First-principles data

Within DFT-HSE06, the complex formed by a nitrogen-on-oxygen substitution and a hafnium-on-germanium substitution in α-quartz GeO2 in P3121, No. 152 (remark: the host may rearrange around Hf_Ge–N_O(+2); the host may rearrange around N_O(+2)) is found to have a complex binding energy (Fermi level at the host's own trapped hole's level, positive if bound) of 0.59 eV.
A germanium-on-arsenic substitution in PtSi3As2 in P1, No. 1 (site 1a at 0.44 0.69 0.31, in the growth that favours it most) was studied in r2SCAN with HSE06 band edges, where its defect formation energy ΔH_D,q (q = 0, E_F = E_V) equals 0.86 eV and its defect formation energy ΔH_D,q (q = -1, E_F = E_V) equals 0.87 eV.
Within DFT-r2SCAN, a random alloy of Mo3Ge0.75Ga0.25 in Pm-3n is found to have a heat of formation of -0.2 eV atom⁻¹.
Within DFT-r2SCAN, the (101) Fe4Tm3Ge4 surface in Immm, No. 71 (top layer Tm, then Tm and Ge) is found to have a workfunction of 2.9 eV.
Antisite oxygen on the bromine sublattice in Ba2BO3Br in P-3m1, No. 164 was studied in r2SCAN with HSE06 band edges, where its photoluminescence linewidth at room temperature for recombination of a conduction-band electron with the defect in charge state 0 equals 0.63 eV.
The (100) surface of Mg6TiO8 in Fm-3m (ending in Mg2TiO4 over O, from the bulk band edges) was studied in DFT-HSE06, where its conduction band minimum below the vacuum level equals 1.3 eV.
A zirconium-on-lanthanum substitution in LaKS2 in R-3m, No. 166 was studied in r2SCAN+rVV10 with HSE06 band edges (remark: further charges may be stable), where its (+1/0) CTL above the VBM equals 2.73 eV and its (+1/0) CTL below the CBM equals 0.76 eV.
the (110) RuO2 surface in Pa-3, No. 205 (top layer O, then Ru2O2) was studied in DFT-r2SCAN, where its sphere-integrated magnetic moment of the topmost ruthenium atoms equals 0.56 Bohr magnetons.
A nickel interstitial defect in polar orthorhombic HfO2 in Pca21, No. 29 was studied in DD-RSH-CAM, where its ZPL energy for hole capture by the +1 charge state equals 4.78 eV, its lattice reorganization energy λ (h⁺ capture, initial q = +1) equals 1.87 eV, its free-to-bound emission peak (radiative hole capture, initial q = +1) equals 2.91 eV and its emission bandwidth at room temperature for hole capture by a center of charge +1 equals 0.84 eV.
A neutral germanium vacancy defect in NaGeTaO5 in C2/c, No. 15 (Ge-rich) was studied in DFT-r2SCAN, where its defect formation energy without geometry optimisation equals 12.19 eV and its total magnetic moment change ΔM equals 2 Bohr magnetons.
An aluminum-on-silicon substitution in In2Li2SiSe6 in Cc, No. 9 was studied in r2SCAN+rVV10 with HSE06 band edges, where its zero-phonon transition energy for electron capture by the q = 0 defect equals 1.81 eV, its d_FC (electron capture, initial charge state 0) equals 0.76 eV, its ⟨ħω⟩ (e⁻ capture, initial q = 0) equals 22 meV, its lower limit of the Huang-Rhys parameter for electron capture at q = 0 equals 34.5, its classical barrier height E_b for radiationless electron capture at defect charge 0 equals 0.36 eV and its luminescence band maximum for radiative capture of an electron by the defect with charge 0 equals 1.05 eV.
the (331) vacancy-ordered double perovskite Cs2TeBr6 surface (top layer 2 Br (out of CsBr3), then CsBr (out of CsBr3) and Te) was studied in r2SCAN+rVV10, where its change in distance of the outermost Br atoms from the slab midplane on relaxation equals -0.03 Å.